DFT results

am-InGaZnO₄, Ga atom (bonded to 4 O; to 5 O without the defect; 2.49 Å from the defect) at an O vacancy holding two H (charge +2; as one H on metal and a hydroxyl; the missing O was bonded to 2 Ga and 1 Zn; nearest metals Ga at 2.0 Å, Zn at 2.1 Å, Ga at 2.5 Å, Ga at 3.1 Å and In at 3.4 Å) / DFT (r2SCAN) (remark: such values missed their lab check; a learned potential made the glass) / nuclear quadrupole coupling constant C_Q of ⁷¹Ga 15.5 MHz / quadrupole asymmetry parameter η 0.49